First-principles data

With r2SCAN on r2SCAN+rVV10 geometries, we obtain for a surface Zr atom (bonded to 6 O, and to O of the adsorbate; 1.3 Å below the adsorbate-free surface's top heavy atom) beside the adsorbed product of the step O-Zr(NMe2)3* + H2O → O-Zr(NMe2)2(OH)* + HNMe2 (earlier: Zr(NMe2)4 binds at O-H and loses NMe2 as HNMe2) on hydroxyl-covered monoclinic ZrO2(-111) with a bridging OH density of 4.5 × 10¹⁴ cm⁻² (coverage 0.75 per nm²) (remark: the product may have lower forms) a Bader charge of Zr (ground state) of 2.68 e and a Bader charge of Zr (with the core hole, counting its charge) of 2.73 e.

Calculations on a vacancy of O next to a vacancy of Zr in HfZrO4 (Pc) (polar orthorhombic phase, Hf and Zr in alternate (001) planes, charge -2, on the O site with 2 Zr at 2.04 to 2.16 Å and 1 Hf at 2.13 Å) with r²SCAN yield a Bader charge of Zr (one atom 3.1 Å from the defect's centre) of 2.62 e, a Bader charge of O (mean over 2 atoms 3.1 Å from the defect's centre) of -1.31 e, a Bader charge of O (one atom 3.2 Å from the defect's centre) of -1.37 e, a Bader charge of O (one atom 3.3 Å from the defect's centre) of -1.35 e, a Bader charge of O (one atom 3.4 Å from the defect's centre, the lower in value of 2 sorts there) of -1.34 e and a Bader charge of O (one atom 3.4 Å from the defect's centre, the higher in value of 2 sorts there) of -1.27 e.